When tetragonal LiTaO3 (P4/mbm, tetragonal) is calculated with rev-vdW-DF2 (remark: doubtful: it includes the strain energy of another functional's geometry), the structural energy difference relative to the R3c form is 90.59 meV atom⁻¹.